Calculated properties

When MgVPO6 [Cm] is calculated with r²SCAN (remark: doubtful: the cell and its end members may not have kept one structure), the mixing energy relative to MgV2O6 and MgP2O6 in the C2/m structure is 0.328 meV atom⁻¹.